Calculated properties

At the r2SCAN level, SrMg2Ni2 (I4/mmm) shows an unscreened intraband plasma energy of 4.40 eV, a lowest unscreened intraband plasma energy over electric-field directions of 3.83 eV, a lowest plasmon excitation energy of 9.34 eV, a plasmonic quality factor −ε_1/ε_2 at 633 nm of 0.35, a percentage of solar radiation absorbed by an opaque slab of 35 % and a fraction of daylight transmitted by a 10-nm-thick film of 23 %.
According to r2SCAN, Zn6Ga2Al (P-1) has an unscreened intraband plasma energy of 9.77 eV, a lowest unscreened intraband plasma energy over electric-field directions of 8.74 eV, a lowest plasmon excitation energy of 13.27 eV, a plasmonic quality factor −ε_1/ε_2 at 633 nm of 1.3, a percentage of solar radiation absorbed by an opaque slab of 13 % and a fraction of daylight transmitted by a 10-nm-thick film of 10 %.
According to r2SCAN, MgAl11 (P6/mmm) has an unscreened intraband plasma energy of 9.83 eV, a lowest unscreened intraband plasma energy over electric-field directions of 9.37 eV, a lowest plasmon excitation energy of 15.41 eV, a plasmonic quality factor −ε_1/ε_2 at 633 nm of 2.9, a percentage of solar radiation absorbed by an opaque slab of 8 % and a fraction of daylight transmitted by a 10-nm-thick film of 9 %.
At the r2SCAN level, LaPtAgAl5 (Imm2) shows an unscreened intraband plasma energy of 4.52 eV, a lowest unscreened intraband plasma energy over electric-field directions of 4.05 eV, a lowest plasmon excitation energy of 14.30 eV, a percentage of solar radiation absorbed by an opaque slab of 40 %, a fraction of daylight transmitted by a 10-nm-thick film of 15 % and a hyperbolic spectral bandwidth Δ(ħω) of 0.00 eV.
At the r2SCAN+rVV10 level, CaPdBi (F-43m) shows an unscreened intraband plasma energy of 4.60 eV, a lowest plasmon excitation energy of 1.77 eV, a width of the transparency window above the plasmon of 0.00 eV, a percentage of solar radiation absorbed by an opaque slab of 52 %, a fraction of daylight transmitted by a 10-nm-thick film of 67 % and an average interband dielectric loss factor ε″ over the 800–2500 nm band of 9.7.
According to r2SCAN, SrCu4As3 (P4/mmm) has an unscreened intraband plasma energy of 3.84 eV, a lowest plasmon excitation energy of 15.11 eV, a percentage of solar radiation absorbed by an opaque slab of 53 %, a fraction of daylight transmitted by a 10-nm-thick film of 31 %, a hyperbolic spectral bandwidth Δ(ħω) of 0.00 eV and an average interband dielectric loss factor ε″ over the 800–2500 nm band of 16.
At the r2SCAN+rVV10 level, La2PSe (Pmmn) shows an unscreened intraband plasma energy of 3.92 eV, a lowest unscreened intraband plasma energy over electric-field directions of 3.17 eV, a lowest plasmon excitation energy of 1.50 eV, an interband absorption edge of 2.04 eV, a width of the transparency window above the plasmon of 0.54 eV and a percentage of solar radiation absorbed by an opaque slab of 58 %.
At the r2SCAN+rVV10 level, Y4Bi2PSe (P2/m) shows an unscreened intraband plasma energy of 3.40 eV, a lowest unscreened intraband plasma energy over electric-field directions of 3.22 eV, a lowest plasmon excitation energy of 15.62 eV, a percentage of solar radiation absorbed by an opaque slab of 63 %, a fraction of daylight transmitted by a 10-nm-thick film of 43 % and a hyperbolic spectral bandwidth Δ(ħω) of 0.00 eV.
According to r2SCAN, HfZrTi (P-6m2) has an unscreened intraband plasma energy of 3.13 eV, a lowest plasmon excitation energy of 8.69 eV, a percentage of solar radiation absorbed by an opaque slab of 40 %, a fraction of daylight transmitted by a 10-nm-thick film of 17 %, a hyperbolic spectral bandwidth Δ(ħω) of 0.00 eV and an average interband dielectric loss factor ε″ over the 800–2500 nm band of 46.
According to r2SCAN, Ca2Pt3Al4Si (P-4m2) has an unscreened intraband plasma energy of 5.28 eV, a lowest unscreened intraband plasma energy over electric-field directions of 3.11 eV, a lowest plasmon excitation energy of 14.62 eV, a plasmonic quality factor −ε_1/ε_2 at 633 nm of 0.27, a percentage of solar radiation absorbed by an opaque slab of 32 % and a fraction of daylight transmitted by a 10-nm-thick film of 24 %.
According to r2SCAN, SrMgCu2Ge2 (P-3m1) has an unscreened intraband plasma energy of 4.72 eV, a lowest unscreened intraband plasma energy over electric-field directions of 4.05 eV, a lowest plasmon excitation energy of 1.90 eV, a width of the transparency window above the plasmon of 0.00 eV, a percentage of solar radiation absorbed by an opaque slab of 48 % and a fraction of daylight transmitted by a 10-nm-thick film of 46 %.
According to r2SCAN, Sr3MgIn2 (P4/mmm) has an unscreened intraband plasma energy of 4.65 eV, a lowest unscreened intraband plasma energy over electric-field directions of 4.39 eV, a lowest plasmon excitation energy of 9.80 eV, a plasmonic quality factor −ε_1/ε_2 at 633 nm of 0.67, a percentage of solar radiation absorbed by an opaque slab of 34 % and a fraction of daylight transmitted by a 10-nm-thick film of 39 %.
At the r2SCAN level, FeNi2Au (I4/mmm) shows an unscreened intraband plasma energy of 6.19 eV, a lowest unscreened intraband plasma energy over electric-field directions of 5.92 eV, a lowest plasmon excitation energy of 10.38 eV, a plasmonic quality factor −ε_1/ε_2 at 633 nm of 0.48, a percentage of solar radiation absorbed by an opaque slab of 32 % and a fraction of daylight transmitted by a 10-nm-thick film of 18 %.
At the r2SCAN level, PdPt6Ge (Fmmm) shows an unscreened intraband plasma energy of 4.46 eV, a lowest unscreened intraband plasma energy over electric-field directions of 3.74 eV, a plasmonic quality factor −ε_1/ε_2 at 633 nm of 0.64, a percentage of solar radiation absorbed by an opaque slab of 28 %, a fraction of daylight transmitted by a 10-nm-thick film of 19 % and a hyperbolic spectral bandwidth Δ(ħω) of 0.00 eV.
At the r2SCAN level, La2AgAu3Ge4 (P-4m2) shows an unscreened intraband plasma energy of 4.18 eV, a lowest unscreened intraband plasma energy over electric-field directions of 3.29 eV, a lowest plasmon excitation energy of 12.87 eV, a percentage of solar radiation absorbed by an opaque slab of 42 %, a fraction of daylight transmitted by a 10-nm-thick film of 22 % and a hyperbolic spectral bandwidth Δ(ħω) of 0.00 eV.
At the r2SCAN level, Ti2PdPt2 (P4/mbm) shows an unscreened intraband plasma energy of 2.93 eV, a lowest unscreened intraband plasma energy over electric-field directions of 2.44 eV, a lowest plasmon excitation energy of 10.97 eV, a percentage of solar radiation absorbed by an opaque slab of 43 %, a fraction of daylight transmitted by a 10-nm-thick film of 21 % and a hyperbolic spectral bandwidth Δ(ħω) of 0.00 eV.